DFT results

[LAK ΔSCF on r²SCAN geometries] amorphous InGaZnO4 quenched at 270 K/ps, In atom (neighbours O at 2.12, 2.21, 2.22, 2.25 and 2.46 Å; H at 1.79 Å; nearest metal Ga at 3.09 Å; 1.79 Å from the defect) at an O vacancy holding two H (charge 0; as two H on metals; the missing O was bonded to 2 In, 1 Ga and 1 Zn; nearest metals Ga at 1.8 Å, In at 2.2 Å, In at 2.3 Å, Zn at 2.3 Å and In at 3.6 Å) (remark: not checked against measurements; a learned potential made the glass): In 3d core-level binding energy shift relative to the In average in the defect-free film = -0.50 eV